DFT results

According to PBEsol, orthorhombic BiSbIn2O6 (Pmn2_1) (+1% uniaxial strain along [001]) has a cell volume per atom of 13.5 A^3/atom.

According to PBEsol, hexagonal Zr2Se (P6_3/mmc) has a lowest zone-center optical phonon frequency (negative if imaginary) of 78.57 cm⁻¹.

At the vdW-DF3-opt1 level, Hf4W (I4/m) shows a calculated energy gap of 0.00 eV.

At the r2SCAN level, B2PAs (I-42d) (+1.6% biaxial strain in the (100) plane) shows an E(ε) − E(0) of 7.002 meV atom⁻¹ and an average in-plane normal stress (+ tensile, − compressive) of 5.530 GPa.